{"compound": "triclinic Zn3Ga12Al", "space_group": "P-1, no. 2", "method": "r²SCAN", "remark": "metallic, and in good metals electrons carry most of the heat", "bulk-to-shear modulus ratio": 3.07, "longitudinal elastic wave velocity (v_l) [km/s]": 3.80, "v_t [km/s]": 1.81, "Debye sound velocity v_D [km/s]": 2.04, "characteristic Debye temperature Θ [K]": 234, "theoretical minimum κ_L [W/mK]": 0.61}
{"compound": "monoclinic AgICl2", "space_group": "C2/m, no. 12", "method": "r²SCAN+rVV10", "volume [A^3/atom]": 27}
{"compound": "CuUCl6", "space_group": "C2/m", "method": "r²SCAN+rVV10", "effective mass of electrons in the [10−1] direction [m0]": 0.66, "effective mass of electrons in the [101] direction [m0]": 5.1}
{"compound": "triclinic (P3N5H5Cl4)(P2O2NCl4)", "space_group": "P-1, no. 2", "method": "r²SCAN+rVV10", "computed direct gap E_g^dir [eV]": 4.49}
{"compound": "monoclinic PdS2O7", "space_group": "P21/c, no. 14", "method": "HSE", "computed direct gap E_g^dir [eV]": 3.06, "bandgap calculated with spin–orbit coupling (SOC) [eV]": 2.99}
{"compound": "NiPt5Sb", "space_group": "P4/mmm", "method": "r²SCAN + spin-orbit coupling", "μ_orb of Ni (spins ∥ a) [Bohr magnetons]": 0.052, "Ni orbital moment for magnetization along the b axis [Bohr magnetons]": 0.036}
{"compound": "tetragonal Tl2CeSe2Cl2", "space_group": "I4/mmm, no. 139", "method": "r²SCAN+rVV10", "modulus of the chlorine nuclear quadrupole coupling e²Qq/h [MHz]": 7.24, "highest pure quadrupole resonance frequency of chlorine [MHz]": 3.62}
{"compound": "monoclinic AgH4Te", "space_group": "C2/m, no. 12", "method": "HSE", "computed energy gap [eV]": 0.8}
{"compound": "hexagonal K6MnS4", "space_group": "P63mc, no. 186", "method": "r²SCAN+rVV10", "maximum spin moment within an atomic sphere [Bohr magnetons]": 4.19, "mean spin-splitting energy over the uppermost 1 eV of the occupied bands [eV]": 0.001, "splitting between spin-up and spin-down bands averaged over the bottom 1 eV of empty states [eV]": 0.001, "energy by which the best altermagnetic configuration is favored over the best non-altermagnetic one [meV per magnetic atom]": 0.1}
{"compound": "monoclinic Fe2(SO4)3", "space_group": "P21/c, no. 14", "method": "r²SCAN+U", "computed energy gap [eV]": 2.5}
{"compound": "orthorhombic HfCu2Ga3", "space_group": "Cmmm, no. 65", "method": "r²SCAN", "interband contribution to ε_2 at 0.5 eV": 48, "interband contribution to ε_2 at 0.75 eV": 26, "interband contribution to ε_2 at 1 eV": 22, "interband contribution to ε_2 at 1.25 eV": 21, "interband contribution to ε_2 at 1.5 eV": 18, "interband contribution to ε_2 at 2 eV": 23}
{"compound": "monoclinic Rb5OBr", "space_group": "C2/c, no. 15", "method": "r²SCAN+rVV10", "unscreened plasma frequency [eV]": 1.54, "RMS Fermi velocity [×10⁵ m/s]": 3.70, "resistivity–mean free path product (ρλ) [×10⁻¹⁶ Ω m²]": 80.9, "smallest principal plasma frequency [eV]": 1.23, "maximum plasma energy ħω_p [eV]": 1.98, "ρ × λ (best axis) [×10⁻¹⁶ Ω m²]": 50.9}